With HSE06, we obtain for a V_O centre in the near-interface region of the SiO2/4H-SiC(11-20) system (2-coordinated site (all Si) in amorphous SiO2, 1.7 Å away from interface 2) (remark: one site in one model; one charge is only metastable; the carrier is trapped on other atoms nearby; the defect moves or rebonds away from this site; this method missed its lab check) a (-1/-2) charge transition level above the VBM of 4H-SiC of 3.73 eV, an E_C − ε(-1/-2) of 4H-SiC of -0.60 eV, a thermodynamic charge-state transition energy (-1/-2) measured from the valence band top of amorphous SiO2 of 5.88 eV and a CTL (-1/-2) depth below the a-SiO2 CBM of 1.60 eV.